At the PBEsol (partly with r²SCAN force constants) + T-matrix and Boltzmann transport level, Rh_Zn in zincite (ZnO) (neutral defect with 3 unpaired electrons, concentration 1 × 10²⁰ cm⁻³) (remark: the same calculation in r2SCAN missed its lab check; leaves out scattering by the defect's spin or reorientation) shows a κ_lat perpendicular to c at room temperature of 27.1 W m-1 K-1 and a lattice contribution to the thermal conductivity in the c direction at room temperature of 31.4 W m-1 K-1.